DFT results

With r²SCAN ΔSCF on r²SCAN+rVV10 geometries, we obtain for a C atom (in C12H33HfN4; bonded to 3 H and C; C-C 1.53 Å; one of 3 alike) of reacted Hf(NEtMe)4 (turned into C12H33HfN4 (with H from the slab, on O)) on amorphous SiO2 with 4.1 OH per nm² (coverage 0.69 per nm²) (remark: its lab check passed, but had no case like this; one small patch, and a learned potential made the glass; the surface is metastable, as it has a lower form; other products may be lower) an EB(C 1s) (adsorbate-free surface E_vac = 0, calibrated to one experimental line) of 289.53 eV.